| formula | system | theory | remark | change in electron barrier height, ΔΦB,n (positive = higher EWF) [eV] |
|---|---|---|---|---|
| N_O in the Mo(110)/m-HfO2(010)/Mo(110) stack | in monoclinic HfO2, 4.4 Å from the outermost electrode layer at interface 1, site with 3 Hf nearest neighbours, areal density 9.4×10¹³ cm⁻² | r²SCAN | one site in one model; only its sign was checked against measurements | 0.27 |
| Si on Hf's site in a stack of monoclinic HfO2(001) between TaC(001) electrodes | 3.2 Å from the electrode's outer plane at interface 1, in the monoclinic HfO2, at a site bonded to 1 C + 5 O, 7.5×10¹³ per cm² | HSE06 | one site in one model; the defect moves or rebonds away from this site; includes another atom's leaving its site; includes a wider rearrangement of the stack; another form of the defect shifts it differently; only its sign was checked against measurements | 0.74 |